[r2SCAN shifted to the HSE06 gap] BaSrSi in Pnma: refractive index in the long-wavelength limit = 3.75, high-frequency dielectric constant = 14.1, index of refraction n for 589 nm light = 3.90, long-wavelength birefringence = 0.165, birefringence Δn at 589 nm = 0.252, direct absorption edge (α = 1 μm⁻¹) = 0.91 eV
[r2SCAN+rVV10] BaAsS2 in P2_1/c: modulus of the arsenic nuclear quadrupole coupling e²Qq/h = 123 MHz, As NQR frequency ν_NQR (highest line) = 65.2 MHz
[r²SCAN] Ca2PdPt2 in C2/c: R at λ = 450 nm = 44 %, R at λ = 550 nm = 50 %, R at λ = 633 nm = 51 %, R at λ = 650 nm = 51 %
[r2SCAN+rVV10] HoBr2Cl in C2/m: effective hole mass mh parallel to [101] = 0.82 m_0, mh* at 3° from [10−1] = 4.0 m_0, hole effective mass along the b axis = 4.5 m_0
[r2SCAN + SOC] Fe13Si3 in Pm-3m: orbital moment μL of Si for spins parallel to the a axis = 0.003 μ_B
[r²SCAN] sodium phosphate monobasic (NaH2PO4) in P2_1/c: elastic modulus c46 = 4.1 GPa
[r²SCAN] MnPd14Al in P4/mmm: average QTAIM charge of Mn = 0.99 e, average QTAIM charge of Pd = -0.20 e, average QTAIM charge of Al = 1.83 e
[r2SCAN+U] PrFeO3 in Pnma: modulus of rigidity = 84.6 GPa, E-modulus = 219 GPa, Poisson's ratio = 0.30, volumetric mass density = 6.73 g/cm3, bulk modulus B = 179 GPa, universal elastic anisotropy index = 0.17 [observed: density = 6.82 g/cm³ (single crystal, X-ray density, X-ray diffraction)]